First-principles data

| Formula | Space group | System | Method | Remark | E$_{f}$ [eV/atom] |
|---|---|---|---|---|---|
| NaBiS2 | I41/amd | - | MACE-MPA-0 (machine-learned potential) | - | -0.74 |
| ordered AlAs$_{0.75}$P$_{0.25}$ | P$\bar{4}$3m | - | DFT-r2SCAN | - | -0.66 |
| GeN$_{8}$Si$_{2}$SnZn$_{4}$ | P1 | - | DFT-PBEsol | doubtful: it includes the strain energy of another functional's geometry | -0.51 |
| matlockite-type BaClF | P4/nmm | - | DFT-PBE | doubtful: it includes the strain energy of another functional's geometry | -3.30 |
| Li2TaNbO6 | C2 | - | DFT-PBE | - | -2.61 |
| Mg3CdI8 | - | sheet | PET-OMAD-S (machine-learned potential) | - | -1.10 |
| B$_{2}$FeNi | P2$_{1}$/m | - | DFT-PBE | doubtful: it includes the strain energy of another functional's geometry | -0.34 |
| BeMg$_{3}$O$_{4}$ | Cm | - | DFT-PBE | - | -2.58 |
| ordered Sn$_{0.5}$Ge$_{0.25}$Si$_{0.25}$ | Cm | - | DFT-PBEsol | - | 0.15 |
| lead zirconate titanate 50/50 | Fm$\bar{3}$m | - | DFT-PBEsol | - | -2.47 |
| Co$_{4}$Fe$_{7}$Ni$_{3}$ | P4/mmm | - | DFT-PBE | - | -0.01 |
| Ca$_{2}$H$_{6}$Os | Fm$\bar{3}$m | - | PET-MAD-S 1.6 (machine-learned potential) | - | -0.68 |
| Ge$_{2}$O$_{8}$SiSn | Pm | - | DFT (LDA) | doubtful: it includes the strain energy of another functional's geometry | -2.23 |
| TaNbCN | Cm | - | DFT-PBE | - | -0.73 |
| BiSb$_{3}$Se$_{3}$Te$_{3}$ | Cm | - | PBE+D3(BJ) | - | -0.22 |
| Hf$_{2}$O$_{8}$SiZr | Pmmm | - | DFT-r2SCAN | - | -3.32 |